{"compound": "rock-salt MgSe", "system": "neutral Cu_i center, in the selenium-rich limit, using a cell of 54 atoms", "method": "PBE", "energy of formation [eV]": 1.83}